First-principles data

Formula	Space group	System	Functional	Remark	Total magnetic moment per atom [Bohr magnetons per atom]
Zr4Fe7Ge6	Im-3m	-	DFT-PBEsol	doubtful	0.3
tetragonal MnPt7	I4/mmm	ε_[110] = +1%, uniaxial	DFT-PBEsol	-	0.6
orthorhombic FeSnPb	Ima2	collinear AFM, moments changing sign from one (001) plane to the next	rMS-RPBEl	-	0.0
tetragonal ErIrSi3	I4mm	-	DFT-r2SCAN	-	0.5
orthorhombic Mn4FeNi3	Pmmm	ε_[010] = +1%, uniaxial	DFT-PBEsol	-	2.1
trigonal Ba3NbFe2S9	P-3m1	-	mBEEF	-	0.6
monoclinic Ca2MnSbO6	C2/m	+1.2% shear deformation between [001] and [010]	DFT (LDA)	not the ground state	0.4
cubic SrCaFePbO6	F-43m	-	AM05	-	0.4
tetragonal Sc4FeCo	P4/mmm	-	DFT (LDA)	-	0.0
rhombohedral Fe4ZnGa3	R-3m	-	HSE03	-	1.4
monoclinic FeNbO4	P2/c	+2% biaxial strain in the (001) plane, other dimensions held	DFT-r2SCAN	-	0.8
hexagonal CuMnS2	P63/mmc	in the unit cell of CuCoS2	vdW-DF	-	0.5
MnFe3Co2Pt4	Pmm2	-	DFT-PBEsol	doubtful: a reported test of magnetic order or of stability may not show what is said of it	1.0
cubic SrCaFeGeO6	F-43m	-	DFT-HSE06	-	0.4
tetragonal Fe6InSb	P4/mmm	-	SOGGA11	-	1.8
triclinic Li2PbMnCl6	P-1	ferromagnetic alignment	DFT (LDA)	-	0.5
monoclinic VOF2 (vanadium oxydifluoride)	C2/c	-	AM05	-	0.2
rhombohedral IrCo3Ni3	R3m	-	BEEF-vdW	-	1.0
tetragonal EuCo4P3	P4/mmm	in the unit cell of EuCu4P3	DFT-PBEsol	-	1.0
TaNbMn	Imma	spins ferromagnetic	mBEEF	-	0.4
orthorhombic BaFe2Ga5	Immm	-	DFT-HSE06	-	0.7
monoclinic Fe3Co3Pt2Ni2	Pm	-	DFT-PBEsol	-	1.5
trigonal Cs2UCl6 (cesium hexachlorouranate(IV))	P-3m1	-	v2-sregTM	-	0.2
MgCo2	Fd-3m	spins up-up-down-down	PBEsol+SOC	-	0.0
hexagonal LaCo	P63/mmc	-	DFT (LDA)	doubtful: the run may have ended in a false, metastable or unconverged electronic or spin state	0.0
monoclinic Li2NiBr5	Cm	-	TM	-	0.0
orthorhombic La2Mn2O5	Pbam	-	DFT-PBEsol	-	0.8
trigonal Sc2MnRu3	P-3m1	-	rVV10+SOC	-	0.4
trigonal Mn5HgS4Se2	P3m1	in the unit cell of Cd5HgS4Se2	DFT-PBEsol	-	2.1
PrVOSe2	C2/m	-0.5% biaxial strain in the (001) plane	DFT-HSE06	-	0.8
tetragonal HfTa2Mn3	I4/mmm	I4/mmm atomic arrangement with 67% mixed pairs	DFT-r2SCAN	doubtful: the cells may be in different spin or electronic states, so their differences needn't come from the stated change	0.1
tetragonal W2FeB2	P4/mbm	-	WC	-	0.3